Simulation summary

With r2SCAN meta-GGA, we obtain for BaSrCuGe2Si [Fmmm, No. 69] a Cu–Si nearest-neighbor distance of 2.40 Å, a Cu–Ge nearest-neighbor distance of 2.42 Å, a Sr–Si nearest-neighbor distance of 3.39 Å and a Ba–Cu nearest-neighbor distance of 3.40 Å. With r2SCAN meta-GGA, we obtain for VRhPd2 [Pmmn, No. 59] a V–Rh nearest-neighbor distance of 2.59 Å and a nearest-neighbour Pd–Pd distance of 2.67 Å. With r2SCAN+rVV10, we obtain for Cs2BeTe2 [Ibam] a Be–Te nearest-neighbor distance of 2.53 Å and a Cs–Te nearest-neighbor distance of 3.72 Å. With r2SCAN meta-GGA, we obtain for V2FePt2 [C2/m] a V–Pt nearest-neighbor distance of 2.63 Å and a V–Fe nearest-neighbor distance of 2.66 Å. Calculations on Ac2MgMnS5 [Cmc21] with r2SCAN meta-GGA yield a Mn–S nearest-neighbor distance of 2.36 Å, a Mg–S nearest-neighbor distance of 2.53 Å and an Ac–S nearest-neighbor distance of 3.00 Å. With r2SCAN meta-GGA, we obtain for ScRuZn4 [F-43m, No. 216] a nearest-neighbour Zn–Zn distance of 2.46 Å, a Ru–Zn nearest-neighbor distance of 2.90 Å and a Sc–Zn nearest-neighbor distance of 2.91 Å. With r2SCAN meta-GGA, we obtain for ZrCuZn2 [F-43m] a Cu–Zn nearest-neighbor distance of 2.70 Å, a Zr–Cu nearest-neighbor distance of 2.70 Å and a Zr–Zn nearest-neighbor distance of 2.70 Å. Calculations on Rb2LiHgCl5 [Cmc21] with r2SCAN+rVV10 yield a Li–Cl nearest-neighbor distance of 2.27 Å, a Hg–Cl nearest-neighbor distance of 2.50 Å and a Rb–Cl nearest-neighbor distance of 3.17 Å. With r2SCAN meta-GGA, we obtain for Ca2Ag6Ga [R-3m, No. 166] an Ag–Ga nearest-neighbor distance of 2.67 Å and a Ca–Ag nearest-neighbor distance of 3.15 Å. Calculations on ZrAgAl [Cmcm] with r2SCAN meta-GGA yield a nearest-neighbour Al–Al distance of 2.59 Å, an Ag–Al nearest-neighbor distance of 2.67 Å and a Zr–Ag nearest-neighbor distance of 2.89 Å. With r2SCAN+rVV10, we obtain for LiIn2SnBr5 [Cmc21, No. 36] a Li–Br nearest-neighbor distance of 2.50 Å, a Sn–Br nearest-neighbor distance of 2.74 Å and an In–Br nearest-neighbor distance of 3.18 Å. Calculations on La2AuZn3Ge4 [P-4m2] with r2SCAN meta-GGA yield a Zn–Ge nearest-neighbor distance of 2.43 Å, an Au–Ge nearest-neighbor distance of 2.63 Å and a La–Ge nearest-neighbor distance of 3.33 Å. With r2SCAN+rVV10, we obtain for Cs2Hg3Cl8 [C2/m, No. 12] a Hg–Cl nearest-neighbor distance of 2.34 Å and a Cs–Cl nearest-neighbor distance of 3.42 Å. With r2SCAN meta-GGA, we obtain for K3Ra2AmO6 [C2/m, No. 12] an Am–O nearest-neighbor distance of 2.17 Å, a K–O nearest-neighbor distance of 2.68 Å and a Ra–O nearest-neighbor distance of 2.75 Å. With r2SCAN meta-GGA, we obtain for K3CuGe4 [Pmmn, No. 59] a Cu–Ge nearest-neighbor distance of 2.45 Å and a K–Cu nearest-neighbor distance of 3.27 Å. Calculations on Y5Rh4Au [P4/mmm, No. 123] with r2SCAN meta-GGA yield an Y–Rh nearest-neighbor distance of 2.95 Å and an Y–Au nearest-neighbor distance of 3.10 Å. Calculations on Hf2TiBi2 [Cmc21, No. 36] with r2SCAN meta-GGA yield a Hf–Bi nearest-neighbor distance of 2.96 Å, a Ti–Bi nearest-neighbor distance of 2.97 Å and a Hf–Ti nearest-neighbor distance of 3.01 Å. Calculations on LiMo2O4 [C2/c, No. 15] with r2SCAN+U yield a Mo–O nearest-neighbor distance of 2.02 Å and a Li–O nearest-neighbor distance of 2.04 Å. Calculations on Zr3Ru2Zn [P4/mmm] with r2SCAN meta-GGA yield a Zr–Ru nearest-neighbor distance of 2.82 Å and a Zr–Zn nearest-neighbor distance of 2.87 Å. Calculations on YPd5As2 [Immm, No. 71] with r2SCAN meta-GGA yield a Pd–As nearest-neighbor distance of 2.38 Å and an Y–As nearest-neighbor distance of 3.06 Å. With r2SCAN meta-GGA, we obtain for La3YAg4 [P4/mmm] an Y–Ag nearest-neighbor distance of 3.13 Å and a La–Ag nearest-neighbor distance of 3.29 Å. Calculations on Sc4NiRh2Ag [R-3m, No. 166] with r2SCAN meta-GGA yield a Sc–Ni nearest-neighbor distance of 2.71 Å, a Sc–Rh nearest-neighbor distance of 2.72 Å and a Sc–Ag nearest-neighbor distance of 2.85 Å. Calculations on MgZrAg2 [P4/mmm, No. 123] with r2SCAN meta-GGA yield a Mg–Ag nearest-neighbor distance of 2.85 Å and a Zr–Ag nearest-neighbor distance of 3.01 Å. With r2SCAN meta-GGA, we obtain for CaMgPd4Sn2 [R-3m] a Mg–Pd nearest-neighbor distance of 2.59 Å, a Pd–Sn nearest-neighbor distance of 2.73 Å and a Ca–Pd nearest-neighbor distance of 3.01 Å. With r2SCAN meta-GGA, we obtain for ScCo2RuB [P4/mmm] a Co–B nearest-neighbor distance of 1.94 Å, a Ru–B nearest-neighbor distance of 2.04 Å and a Sc–Ru nearest-neighbor distance of 2.75 Å. With r2SCAN+rVV10, we obtain for C14H12N4O3 [P-1, No. 2] a C–H nearest-neighbor distance of 1.08 Å, a C–O nearest-neighbor distance of 1.21 Å, a C–N nearest-neighbor distance of 1.30 Å and a nearest-neighbour C–C distance of 1.39 Å. With r2SCAN+rVV10, we obtain for cerium diantimonide [Cmce, No. 64] a nearest-neighbour Sb–Sb distance of 2.84 Å and a Ce–Sb nearest-neighbor distance of 3.17 Å. Calculations on Ca2MgSn8 [P4/mmm, No. 123] with r2SCAN meta-GGA yield a Mg–Sn nearest-neighbor distance of 3.06 Å, a Ca–Sn nearest-neighbor distance of 3.27 Å and a nearest-neighbour Sn–Sn distance of 3.27 Å. With r2SCAN meta-GGA, we obtain for Mg3Bi [I4/mmm] a Mg–Bi nearest-neighbor distance of 3.14 Å and a nearest-neighbour Mg–Mg distance of 3.14 Å. Calculations on Ni2CuAl4 [R-3m] with r2SCAN meta-GGA yield a Ni–Al nearest-neighbor distance of 2.42 Å and a Cu–Al nearest-neighbor distance of 2.53 Å. With r2SCAN+rVV10, we obtain for KGaTe3 [P1, No. 1] a Ga–Te nearest-neighbor distance of 2.59 Å and a K–Te nearest-neighbor distance of 3.55 Å. Calculations on CsCl-type cerium monotelluride with r2SCAN+rVV10 yield a Ce–Te nearest-neighbor distance of 3.37 Å.